First-principles data

Crystal	Symmetry	Case	Theory	Remark	Ionization potential [eV]
Al2O3	C2/c, #15	(0 1 0) facet, 8.6-Å-thick slab	HSE06	-	8.2
YScGa	Pnma	(100) surface, 7.6 Å film	r2SCAN	-	3.9
KTlCl2	R3m	(11-20) surface, 10.8 Å film	HSE06	-	6.3
SrBi2O6	P6_3/mcm, #193	(10-11) facet, 8.8-Å-thick slab	EV93	-	6.8
CoGeTe	Pbca, #61	(0 0 1) facet, 16.5-Å-thick slab	HSE06	-	5.3
MgF2	Pbcn	(010) surface, 11.1 Å film	r2SCAN	-	9.0
Rb3LaCl6	C2/m, #12	(0 1 0) facet, 16.0-Å-thick slab	r2SCAN	-	7.2
K2PbSSe	P2_1/m, #11	(0 1 0) facet, 4.3-Å-thick slab	PBEsol	-	4.1
Zr2SSe3	Pmn21	sheet, 4 layers	r2SCAN+rVV10	doubtful	5.8
MgZn2SSe2	I-4m2, #119	(1 0 0) facet, 9.9-Å-thick slab	PBEsol	-	5.9
Al2S2Se	C2/m, #12	atomically thin sheet, 4L	rVV10	-	6.0
Hg2ZnTe3	Cc, #9	(0 1 0) facet, 13.5-Å-thick slab	HSE06	-	5.4